Relaxed structures from a DFT study of Cd on In's site at the In core of the 90° Shockley partial in InP (F-43m)

They can include metastable forms and reference structures, such as a clean host or a free molecule. Learned potentials proposed many of the starting structures, and made any amorphous part.

The defect in the dipole's cell (CdIn287P288, charge +3), relaxed in r2SCAN:
576
Lattice="20.4103 -20.5032 0.021 22.9027 20.5032 -0.0398 0 0 16.707" pbc="T T T"
P 21.225 -17.528 0.015
In 23.611 -16.656 0.027
P 16.281 -14.103 0.013
P 23.509 -14.1 0.012
In 18.7 -13.252 0.01
P 11.415 -10.685 0.026
In 8.963 -6.377 0.022
In 30.703 -6.414 0.013
P 30.785 -3.852 -0.001
P 37.702 -3.925 -0.004
P 8.888 -3.803 0.029
In 3.972 -2.988 0.019
In 1.131 0.424 0.017
P 36.882 2.929 -0.007
P 7.935 2.986 -0.004
In 39.297 3.841 -0.024
P 17.423 6.438 -0.012
P 24.591 6.421 -0.017
P 31.877 6.352 0.037
In 34.303 7.232 -0.006
In 19.824 7.281 -0.018
In 27.015 7.265 -0.006
P 12.648 9.819 -0.019
P 19.837 9.829 -0.006
P 27.053 9.828 -0.008
In 15.046 10.648 0.023
In 22.236 10.692 -0.015
In 29.474 10.679 0.009
P 22.187 13.249 -0.018
P 29.453 13.249 -0.009
In 17.4 14.034 -0.01
In 24.592 14.1 -0.02
P 24.467 16.657 -0.033
In 19.65 17.494 -0.031
P 3.57 -0.446 0.095
In 8.289 0.43 0.086
In 31.862 3.774 0.107
P 15.011 13.19 0.081
In 33.191 -3.08 0.283
P 33.941 -0.612 0.899
P 36.014 -0.628 1.742
In 11.561 0.675 1.947
In 12.667 -6.354 2.046
P 12.748 -3.763 1.97
In 15.257 -2.98 2.036
P 15.74 -0.465 2.031
P 30.046 -0.492 1.994
P 22.949 -0.437 2.017
In 18.17 0.411 2.038
In 25.391 0.449 1.967
In 40.87 0.443 2.049
P 18.465 2.965 2.044
P 25.695 2.995 2.047
In 9.041 7.325 2.036
P 17.632 -17.515 2.095
In 20.04 -16.655 2.105
P 19.914 -14.102 2.098
P 27.079 -14.054 2.078
In 15.028 -13.286 2.102
In 22.314 -13.243 2.099
P 15.036 -10.705 2.097
P 22.285 -10.687 2.085
P 29.443 -10.648 2.075
In 17.464 -9.851 2.089
In 31.853 -9.87 2.08
In 10.209 -9.793 2.118
In 24.679 -9.816 2.087
P 17.523 -7.281 2.081
P 24.719 -7.262 2.075
P 31.845 -7.34 2.084
P 10.226 -7.201 2.109
In 19.948 -6.424 2.075
In 27.115 -6.407 2.076
P 20.1 -3.861 2.064
P 27.224 -3.852 2.061
P 5.239 -3.82 2.116
In 36.522 -3.14 2.099
In 22.526 -2.978 2.057
In 29.623 -3.031 2.082
In 7.655 -2.931 2.149
P 4.397 2.972 2.087
P 11.383 3.162 2.07
In 35.545 3.708 2.079
In 20.874 3.848 2.052
In 28.156 3.824 2.063
In 6.743 3.909 2.056
In 13.797 3.973 2.069
P 35.505 6.305 2.07
P 20.991 6.403 2.069
P 28.234 6.39 2.076
P 13.824 6.495 2.079
In 30.67 7.226 2.13
In 16.24 7.279 2.076
In 23.397 7.279 2.072
P 16.244 9.817 2.105
P 23.433 9.837 2.075
P 30.699 9.809 2.097
In 18.639 10.669 2.083
In 25.846 10.694 2.078
P 18.591 13.218 2.088
P 25.818 13.257 2.072
In 20.978 14.087 2.073
In 28.232 14.117 2.08
P 20.85 16.642 2.058
In 23.237 17.508 2.055
P 22.875 20.055 2.066
In 34.229 -6.527 2.216
In 4.82 0.434 2.153
P 33.03 2.882 2.246
P 7.304 -0.377 2.284
P 34.171 -3.993 2.405
In 32.352 0.415 2.642
P 12.354 -0.48 4.037
In 28.826 0.431 4.027
In 37.097 0.423 3.992
P 16.437 -3.841 4.149
P 23.685 -3.848 4.147
In 11.602 -2.979 4.117
In 18.905 -3.003 4.147
In 26.09 -2.979 4.146
P 19.353 -0.462 4.116
P 26.436 -0.434 4.112
P 39.582 -0.44 4.063
In 21.794 0.437 4.116
In 14.734 0.473 4.12
P 14.932 3.011 4.127
P 22.06 2.987 4.138
P 36.853 2.964 4.149
In 39.294 3.828 4.135
In 17.338 3.862 4.132
In 24.489 3.858 4.136
P 10.238 6.55 4.136
P 24.455 16.649 4.147
In 19.649 17.525 4.134
P 21.239 -17.528 4.191
In 23.629 -16.661 4.198
P 16.277 -14.116 4.184
P 23.507 -14.11 4.187
In 18.696 -13.26 4.183
In 25.891 -13.24 4.182
P 11.417 -10.696 4.198
P 18.678 -10.7 4.175
P 25.852 -10.693 4.173
In 13.832 -9.801 4.178
In 21.089 -9.84 4.173
In 28.24 -9.847 4.167
P 21.141 -7.28 4.161
P 28.246 -7.312 4.165
P 13.863 -7.211 4.162
In 30.659 -6.578 4.179
In 16.316 -6.412 4.163
In 23.544 -6.405 4.161
In 9.022 -6.284 4.2
P 30.641 -4.058 4.156
P 37.713 -3.9 4.2
P 9.051 -3.667 4.213
In 3.954 -2.994 4.195
P 3.601 -0.444 4.212
In 1.174 0.429 4.171
P 29.348 2.949 4.174
P 7.86 3.105 4.174
In 10.199 4.037 4.181
P 31.873 6.344 4.242
P 17.407 6.407 4.162
P 24.602 6.418 4.153
In 34.306 7.217 4.165
In 12.642 7.337 4.159
In 19.81 7.264 4.155
In 27.026 7.275 4.16
P 19.83 9.814 4.167
P 27.072 9.843 4.162
P 12.639 9.862 4.167
In 15.054 10.634 4.2
In 22.228 10.683 4.163
In 29.495 10.713 4.176
P 22.183 13.238 4.16
P 29.503 13.298 4.164
In 17.402 14.051 4.182
In 24.585 14.093 4.158
In 31.847 3.765 4.329
P 15.031 13.167 4.257
In 8.348 0.599 4.445
In 32.929 -3.117 4.483
P 32.253 -0.63 5.12
In 10.844 0.675 5.728
P 30.172 -0.626 5.938
P 36.132 -0.502 6.137
P 17.532 -7.274 6.244
In 19.956 -6.422 6.247
P 20.106 -3.86 6.229
P 27.189 -3.886 6.246
In 29.583 -3.118 6.229
In 22.532 -2.979 6.235
P 15.776 -0.479 6.219
P 22.922 -0.436 6.224
In 18.245 0.428 6.209
In 40.838 0.427 6.154
In 25.342 0.462 6.224
P 18.471 2.979 6.233
P 25.671 3.005 6.236
P 11.412 3.109 6.203
In 13.781 3.941 6.168
In 20.893 3.851 6.232
In 28.118 3.853 6.234
P 20.991 6.405 6.244
P 13.831 6.467 6.231
In 9.04 7.33 6.238
In 16.237 7.277 6.248
In 23.401 7.271 6.242
P 23.431 9.828 6.25
P 25.807 13.24 6.245
In 20.981 14.097 6.245
In 28.22 14.092 6.248
P 20.847 16.654 6.226
In 23.235 17.52 6.233
P 22.879 20.07 6.207
P 17.608 -17.526 6.267
In 20.024 -16.67 6.275
P 19.904 -14.115 6.273
P 27.077 -14.054 6.288
In 22.306 -13.255 6.274
In 15.072 -13.242 6.274
P 15.054 -10.674 6.262
P 22.278 -10.698 6.264
P 29.442 -10.642 6.264
In 31.85 -9.851 6.284
In 10.212 -9.796 6.286
In 17.48 -9.838 6.261
In 24.671 -9.827 6.258
P 24.707 -7.275 6.251
P 31.845 -7.318 6.292
P 10.228 -7.202 6.286
In 27.105 -6.437 6.255
In 12.666 -6.35 6.274
P 5.212 -3.853 6.276
P 12.734 -3.748 6.292
In 7.619 -2.959 6.284
In 15.247 -3.028 6.264
In 36.515 -3.048 6.272
In 4.671 0.43 6.346
P 4.383 2.979 6.28
In 35.64 3.833 6.279
In 6.734 3.907 6.284
P 28.222 6.412 6.256
P 35.555 6.393 6.256
In 30.656 7.254 6.306
P 16.244 9.814 6.288
P 30.695 9.829 6.272
In 18.642 10.66 6.256
In 25.844 10.679 6.251
P 18.6 13.206 6.26
In 34.24 -6.517 6.36
P 7.067 -0.45 6.396
P 33.217 2.936 6.428
P 34.195 -3.977 6.479
In 33.85 0.462 6.817
P 10.825 -0.38 8.161
P 26.635 -0.428 8.235
In 29.127 0.439 8.177
In 37.373 0.398 8.17
In 28.263 -9.788 8.347
P 13.894 -7.253 8.338
P 21.141 -7.274 8.339
P 28.3 -7.242 8.347
In 16.338 -6.438 8.34
In 23.548 -6.402 8.34
P 16.487 -3.87 8.325
P 37.702 -3.926 8.35
P 23.695 -3.84 8.325
In 18.939 -3.01 8.324
In 26.102 -2.954 8.327
In 11.304 -2.937 8.31
P 19.348 -0.465 8.309
P 39.765 -0.455 8.288
In 21.769 0.44 8.31
In 15.08 0.685 8.288
P 36.882 2.928 8.347
P 7.93 2.987 8.348
P 22.059 2.987 8.323
P 29.382 2.978 8.301
P 14.909 3.154 8.318
In 39.297 3.84 8.33
In 17.37 3.91 8.324
In 24.485 3.869 8.326
In 10.243 3.968 8.281
P 17.416 6.441 8.341
P 24.591 6.422 8.337
P 10.243 6.492 8.315
In 34.304 7.231 8.348
In 12.645 7.287 8.322
In 19.826 7.28 8.336
In 27.016 7.266 8.348
P 12.648 9.816 8.335
P 19.834 9.827 8.348
P 27.053 9.828 8.345
In 22.235 10.691 8.338
P 22.186 13.247 8.336
P 29.451 13.248 8.344
In 17.399 14.032 8.344
In 24.591 14.099 8.334
P 24.466 16.656 8.321
In 19.65 17.493 8.323
P 21.224 -17.528 8.369
In 23.61 -16.656 8.381
P 16.282 -14.105 8.366
P 23.507 -14.1 8.366
In 18.701 -13.255 8.364
In 25.879 -13.191 8.359
P 11.414 -10.686 8.379
P 18.678 -10.694 8.353
P 25.869 -10.646 8.35
In 13.841 -9.831 8.357
In 21.09 -9.836 8.351
In 8.962 -6.379 8.376
In 30.701 -6.411 8.367
P 8.881 -3.805 8.383
P 30.784 -3.85 8.352
In 3.971 -2.988 8.373
In 1.131 0.424 8.372
In 8.284 0.43 8.437
P 31.877 6.352 8.39
In 15.046 10.646 8.377
In 29.474 10.679 8.363
P 15.01 13.187 8.434
P 3.569 -0.447 8.451
In 31.863 3.774 8.461
In 33.191 -3.08 8.636
P 33.941 -0.612 9.252
P 36.014 -0.629 10.095
P 12.735 -3.766 10.323
P 30.046 -0.491 10.348
In 25.397 0.45 10.322
In 11.507 0.67 10.325
P 17.632 -17.515 10.449
P 27.075 -14.054 10.431
P 22.285 -10.688 10.44
P 29.441 -10.645 10.428
In 17.465 -9.857 10.442
In 31.851 -9.868 10.431
In 24.679 -9.816 10.441
P 17.527 -7.288 10.434
P 24.719 -7.263 10.429
P 31.845 -7.338 10.436
In 12.664 -6.361 10.4
In 19.951 -6.429 10.428
In 27.115 -6.407 10.431
P 20.106 -3.865 10.418
P 27.224 -3.852 10.416
In 15.243 -3.017 10.378
In 22.532 -2.979 10.411
In 29.623 -3.03 10.437
P 15.764 -0.466 10.38
P 22.956 -0.438 10.374
In 18.232 0.431 10.399
In 40.87 0.442 10.402
P 4.396 2.972 10.44
P 18.472 2.98 10.411
P 25.697 2.995 10.403
P 11.366 3.16 10.423
In 35.545 3.708 10.433
In 28.157 3.824 10.417
In 6.741 3.91 10.411
In 20.89 3.856 10.411
P 35.505 6.305 10.424
P 20.991 6.408 10.425
P 28.234 6.39 10.429
P 13.825 6.476 10.424
In 9.036 7.328 10.391
In 16.238 7.274 10.44
In 23.4 7.281 10.426
P 23.433 9.838 10.429
In 18.637 10.666 10.439
In 25.846 10.695 10.432
P 18.59 13.215 10.441
P 25.818 13.258 10.426
In 20.977 14.086 10.427
In 28.232 14.118 10.434
P 20.85 16.641 10.412
In 23.236 17.507 10.409
P 22.874 20.055 10.42
In 20.04 -16.656 10.459
P 19.914 -14.103 10.452
In 15.028 -13.288 10.455
In 22.315 -13.244 10.453
P 15.036 -10.706 10.451
In 10.209 -9.795 10.472
P 10.224 -7.202 10.463
P 5.238 -3.819 10.47
In 36.521 -3.14 10.453
In 7.653 -2.929 10.505
In 4.822 0.434 10.508
In 13.777 3.954 10.464
In 30.671 7.226 10.484
P 16.241 9.812 10.459
P 30.699 9.809 10.451
In 34.229 -6.527 10.569
P 7.308 -0.375 10.64
P 33.03 2.882 10.599
P 34.17 -3.993 10.758
In 32.352 0.416 10.996
In 37.097 0.423 12.346
P 12.354 -0.485 12.384
P 39.582 -0.44 12.417
In 28.826 0.431 12.383
P 21.239 -17.528 12.545
P 16.277 -14.116 12.538
P 23.507 -14.11 12.542
In 18.696 -13.26 12.538
In 25.891 -13.24 12.538
P 18.678 -10.7 12.53
P 25.852 -10.693 12.528
In 13.832 -9.802 12.532
In 21.089 -9.84 12.528
In 28.24 -9.847 12.522
P 21.141 -7.28 12.517
P 28.246 -7.312 12.52
P 13.863 -7.212 12.516
In 30.659 -6.578 12.532
In 16.316 -6.412 12.509
In 23.544 -6.405 12.515
P 30.641 -4.058 12.51
P 16.437 -3.842 12.49
P 23.685 -3.848 12.503
In 3.954 -2.993 12.55
In 11.601 -2.983 12.483
In 18.905 -3.003 12.495
In 26.09 -2.979 12.501
P 19.355 -0.462 12.484
P 26.436 -0.434 12.468
In 1.175 0.429 12.524
In 21.795 0.437 12.471
In 14.728 0.471 12.503
P 29.348 2.949 12.529
P 14.931 3.007 12.497
P 22.06 2.987 12.498
P 36.854 2.964 12.502
P 7.858 3.104 12.528
In 39.294 3.828 12.489
In 17.337 3.86 12.511
In 24.489 3.858 12.492
In 10.193 4.044 12.544
P 17.405 6.406 12.522
P 24.602 6.418 12.507
P 10.237 6.555 12.487
In 34.306 7.217 12.519
In 12.643 7.335 12.507
In 19.809 7.264 12.515
In 27.026 7.275 12.513
P 19.83 9.813 12.522
P 27.072 9.843 12.516
P 12.639 9.861 12.514
In 22.228 10.683 12.518
In 29.495 10.713 12.53
P 22.183 13.238 12.514
P 29.503 13.298 12.518
In 17.402 14.051 12.536
In 24.585 14.093 12.512
P 24.456 16.65 12.501
In 19.649 17.525 12.488
In 23.629 -16.661 12.554
P 11.417 -10.696 12.552
In 9.022 -6.284 12.557
P 37.713 -3.9 12.554
P 9.05 -3.668 12.566
P 3.602 -0.444 12.566
P 31.873 6.344 12.596
In 15.054 10.634 12.555
P 15.031 13.166 12.61
In 31.847 3.765 12.683
In 32.929 -3.117 12.837
In 8.364 0.6 12.802
P 32.253 -0.63 13.474
In 10.861 0.676 14.095
P 30.172 -0.627 14.292
P 36.133 -0.502 14.49
In 40.839 0.428 14.507
P 17.609 -17.525 14.621
In 20.024 -16.67 14.629
P 19.904 -14.114 14.628
P 27.079 -14.055 14.642
In 22.307 -13.255 14.629
In 15.072 -13.241 14.627
P 15.053 -10.672 14.616
P 22.277 -10.698 14.618
P 29.444 -10.642 14.617
In 31.852 -9.854 14.635
In 10.213 -9.795 14.64
In 17.478 -9.832 14.614
In 24.671 -9.827 14.613
P 17.528 -7.267 14.596
P 24.707 -7.275 14.606
P 31.847 -7.32 14.644
P 10.231 -7.202 14.64
In 19.952 -6.418 14.6
In 27.105 -6.437 14.61
In 12.669 -6.344 14.628
P 5.214 -3.852 14.63
P 20.099 -3.857 14.583
P 27.188 -3.887 14.601
P 12.748 -3.747 14.645
In 29.583 -3.119 14.583
In 7.622 -2.956 14.64
In 15.263 -2.989 14.606
In 22.525 -2.978 14.589
In 36.515 -3.048 14.626
P 15.755 -0.478 14.57
P 22.916 -0.435 14.582
In 18.183 0.408 14.569
In 25.337 0.462 14.579
P 4.385 2.979 14.634
P 18.463 2.964 14.6
P 25.67 3.004 14.591
P 11.419 3.115 14.55
In 20.876 3.844 14.59
In 35.64 3.833 14.632
In 6.736 3.906 14.64
In 13.796 3.948 14.564
In 28.117 3.853 14.588
P 20.99 6.4 14.599
P 28.222 6.412 14.61
P 35.555 6.393 14.609
P 13.828 6.478 14.575
In 9.043 7.329 14.596
In 16.236 7.278 14.612
In 23.399 7.269 14.596
P 16.245 9.816 14.641
P 23.431 9.827 14.603
P 30.695 9.829 14.626
In 18.642 10.661 14.611
In 25.844 10.679 14.604
P 18.601 13.208 14.614
P 25.807 13.24 14.599
In 20.981 14.098 14.599
In 28.22 14.092 14.602
P 20.847 16.655 14.58
In 23.235 17.52 14.586
P 22.879 20.07 14.561
In 34.24 -6.517 14.714
P 7.072 -0.447 14.748
In 4.676 0.43 14.698
In 30.656 7.254 14.659
P 34.195 -3.977 14.832
P 33.217 2.936 14.782
In 33.85 0.463 15.17
P 10.817 -0.384 16.514
In 29.125 0.439 16.531
In 37.374 0.399 16.524
P 39.765 -0.455 16.641
P 26.632 -0.428 16.589
Cd 15.015 0.674 16.64
In 10.252 3.96 16.635
In 25.882 -13.191 16.713
P 18.676 -10.69 16.706
P 25.871 -10.646 16.704
In 13.841 -9.828 16.711
In 21.088 -9.833 16.705
In 28.265 -9.789 16.701
P 13.894 -7.251 16.692
P 21.138 -7.271 16.692
P 28.301 -7.243 16.701
In 16.335 -6.423 16.693
In 23.545 -6.401 16.693
P 16.478 -3.861 16.679
P 23.691 -3.839 16.679
In 18.926 -3.002 16.677
In 26.098 -2.955 16.681
In 11.316 -2.939 16.662
P 19.331 -0.461 16.662
In 21.747 0.439 16.663
P 22.056 2.985 16.677
P 29.381 2.978 16.655
P 14.901 3.144 16.674
In 17.319 3.901 16.678
In 24.479 3.868 16.679
P 10.249 6.488 16.669
In 12.652 7.289 16.675
